- Zr4BeB7 (P-6m2), spin-orbit: if heavy: r²SCAN phonon-limited resistivity at 300 K along the most conductive direction (r2SCAN, with any spin-orbit correction) 9.05 μΩ-cm, ρ$_{max}$/ρ$_{min}$ over directions (r2SCAN, SOC-corrected where applicable) 1.31, phonon-limited resistivity at 77 K from the Ziman formula (r2SCAN, including any spin-orbit correction) 0.51 μΩ-cm, phonon-limited temperature coefficient of resistivity α (300 K) 0.505 % per K, Drude relaxation time at 300 K (r2SCAN, with any spin-orbit correction) 23.2 fs, unscreened plasma frequency (r2SCAN, spin-orbit corrected where applicable) 4.63 eV
- MgCuZn (Imma), spin-orbit: if heavy: r²SCAN phonon-limited resistivity at 300 K along the most conductive direction (r2SCAN, with any spin-orbit correction) 4.83 μΩ-cm, ρ$_{max}$/ρ$_{min}$ over directions (r2SCAN, SOC-corrected where applicable) 1.16, phonon-limited resistivity at 77 K from the Ziman formula (r2SCAN, including any spin-orbit correction) 0.76 μΩ-cm, d ln ρ$_{e}$-ph/dT at T = 300 K (r2SCAN, SOC-corrected where applicable) 0.366 % per K, Drude relaxation time at 300 K (r2SCAN, with any spin-orbit correction) 22.0 fs, unscreened plasma frequency (r2SCAN, spin-orbit corrected where applicable) 6.56 eV
- Sc5Si2S3 (Cmmm): r²SCAN phonon-limited resistivity at 300 K along the most conductive direction (r2SCAN, with any spin-orbit correction) 23.99 μΩ-cm
- Ti$_{5}$Ga$_{2}$C$_{3}$ (R-3m), spin-orbit: if heavy: r²SCAN phonon-limited resistivity at 300 K along the most conductive direction (r2SCAN, with any spin-orbit correction) 12.92 μΩ-cm, ρ$_{max}$/ρ$_{min}$ over directions (r2SCAN, SOC-corrected where applicable) 9.42, phonon-limited resistivity at 77 K from the Ziman formula (r2SCAN, including any spin-orbit correction) 2.14 μΩ-cm, d ln ρ$_{e}$-ph/dT at T = 300 K (r2SCAN, SOC-corrected where applicable) 0.418 % per K, Drude relaxation time at 300 K (r2SCAN, with any spin-orbit correction) 21.0 fs, unscreened plasma frequency (r2SCAN, spin-orbit corrected where applicable) 3.56 eV
- YTi$_{3}$B$_{8}$ (P6/mmm), spin-orbit: if heavy: r²SCAN phonon-limited resistivity at 300 K along the most conductive direction (r2SCAN, with any spin-orbit correction) 7.79 μΩ-cm, ρ$_{max}$/ρ$_{min}$ over directions (r2SCAN, SOC-corrected where applicable) 1.64, electron-phonon resistivity at 77 K in the Ziman approximation 0.39 μΩ-cm, d ln ρ$_{e}$-ph/dT at T = 300 K (r2SCAN, SOC-corrected where applicable) 0.511 % per K, Drude relaxation time at 300 K (r2SCAN, with any spin-orbit correction) 32.1 fs, unscreened plasma frequency (r2SCAN, spin-orbit corrected where applicable) 4.13 eV
- Sc$_{2}$ZnAl (Fm-3m), spin-orbit: if heavy: r²SCAN phonon-limited resistivity at 300 K along the most conductive direction (r2SCAN, with any spin-orbit correction) 21.28 μΩ-cm, ρ$_{max}$/ρ$_{min}$ over directions (r2SCAN, SOC-corrected where applicable) 1.00, electron-phonon resistivity at 77 K in the Ziman approximation 2.84 μΩ-cm, d ln ρ$_{e}$-ph/dT at T = 300 K (r2SCAN, SOC-corrected where applicable) 0.375 % per K, Drude relaxation time at 300 K (r2SCAN, with any spin-orbit correction) 17.9 fs, unscreened plasma frequency (r2SCAN, spin-orbit corrected where applicable) 3.58 eV
- Sc$_{3}$TiB$_{8}$ (P6/mmm), spin-orbit: if heavy: r²SCAN phonon-limited resistivity at 300 K along the most conductive direction (r2SCAN, with any spin-orbit correction) 9.78 μΩ-cm, ρ$_{max}$/ρ$_{min}$ over directions (r2SCAN, SOC-corrected where applicable) 1.56, phonon-limited resistivity at 77 K from the Ziman formula (r2SCAN, including any spin-orbit correction) 0.27 μΩ-cm, phonon-limited temperature coefficient of resistivity α (300 K) 0.560 % per K, Drude relaxation time at 300 K (r2SCAN, with any spin-orbit correction) 19.6 fs, unscreened plasma frequency (r2SCAN, spin-orbit corrected where applicable) 4.74 eV
- ScTiN2 (R-3m), spin-orbit: if heavy: r²SCAN phonon-limited resistivity at 300 K along the most conductive direction (r2SCAN, with any spin-orbit correction) 14.61 μΩ-cm, ρ$_{max}$/ρ$_{min}$ over directions (r2SCAN, SOC-corrected where applicable) 1.07, phonon-limited resistivity at 77 K from the Ziman formula (r2SCAN, including any spin-orbit correction) 0.74 μΩ-cm, phonon-limited temperature coefficient of resistivity α (300 K) 0.489 % per K, Drude relaxation time at 300 K (r2SCAN, with any spin-orbit correction) 9.7 fs, unscreened plasma frequency (r2SCAN, spin-orbit corrected where applicable) 5.74 eV
- NaCaCu$_{2}$H$_{6}$ (P4/mmm): r²SCAN phonon-limited resistivity at 300 K along the most conductive direction (r2SCAN, with any spin-orbit correction) 8.99 μΩ-cm
- Sc3Se4 (C2/m), spin-orbit: if heavy: r²SCAN phonon-limited resistivity at 300 K along the most conductive direction (r2SCAN, with any spin-orbit correction) 32.04 μΩ-cm, ρ$_{max}$/ρ$_{min}$ over directions (r2SCAN, SOC-corrected where applicable) 1.48, electron-phonon resistivity at 77 K in the Ziman approximation 5.08 μΩ-cm, d ln ρ$_{e}$-ph/dT at T = 300 K (r2SCAN, SOC-corrected where applicable) 0.371 % per K, Drude relaxation time at 300 K (r2SCAN, with any spin-orbit correction) 13.9 fs, unscreened plasma frequency (r2SCAN, spin-orbit corrected where applicable) 3.07 eV
- Sc2GaSi (Amm2), spin-orbit: if heavy: r²SCAN phonon-limited resistivity at 300 K along the most conductive direction (r2SCAN, with any spin-orbit correction) 13.77 μΩ-cm, ρ$_{max}$/ρ$_{min}$ over directions (r2SCAN, SOC-corrected where applicable) 5.06, phonon-limited resistivity at 77 K from the Ziman formula (r2SCAN, including any spin-orbit correction) 2.79 μΩ-cm, d ln ρ$_{e}$-ph/dT at T = 300 K (r2SCAN, SOC-corrected where applicable) 0.388 % per K, Drude relaxation time at 300 K (r2SCAN, with any spin-orbit correction) 14.4 fs, unscreened plasma frequency (r2SCAN, spin-orbit corrected where applicable) 3.63 eV
- Ti2V5C4N3 (R-3m), spin-orbit: if heavy: r²SCAN phonon-limited resistivity at 300 K along the most conductive direction (r2SCAN, with any spin-orbit correction) 64.73 μΩ-cm, ρ$_{max}$/ρ$_{min}$ over directions (r2SCAN, SOC-corrected where applicable) 4.10, phonon-limited resistivity at 77 K from the Ziman formula (r2SCAN, including any spin-orbit correction) 5.44 μΩ-cm, phonon-limited temperature coefficient of resistivity α (300 K) 0.466 % per K, Drude relaxation time at 300 K (r2SCAN, with any spin-orbit correction) 13.2 fs, unscreened plasma frequency (r2SCAN, spin-orbit corrected where applicable) 2.07 eV
- NbTcGa$_{2}$Al$_{8}$ (P312), spin-orbit: if heavy: r²SCAN phonon-limited resistivity at 300 K along the most conductive direction (r2SCAN, with any spin-orbit correction) 16.03 μΩ-cm, ρ$_{max}$/ρ$_{min}$ over directions (r2SCAN, SOC-corrected where applicable) 1.84, phonon-limited resistivity at 77 K from the Ziman formula (r2SCAN, including any spin-orbit correction) 1.98 μΩ-cm, d ln ρ$_{e}$-ph/dT at T = 300 K (r2SCAN, SOC-corrected where applicable) 0.394 % per K, Drude relaxation time at 300 K (r2SCAN, with any spin-orbit correction) 21.8 fs, unscreened plasma frequency (r2SCAN, spin-orbit corrected where applicable) 3.44 eV
- Li4Zn2GaAl (P-4m2), spin-orbit: if heavy: r²SCAN phonon-limited resistivity at 300 K along the most conductive direction (r2SCAN, with any spin-orbit correction) 6.92 μΩ-cm, ρ$_{max}$/ρ$_{min}$ over directions (r2SCAN, SOC-corrected where applicable) 1.11, phonon-limited resistivity at 77 K from the Ziman formula (r2SCAN, including any spin-orbit correction) 0.89 μΩ-cm, d ln ρ$_{e}$-ph/dT at T = 300 K (r2SCAN, SOC-corrected where applicable) 0.390 % per K, Drude relaxation time at 300 K (r2SCAN, with any spin-orbit correction) 13.6 fs, unscreened plasma frequency (r2SCAN, spin-orbit corrected where applicable) 7.09 eV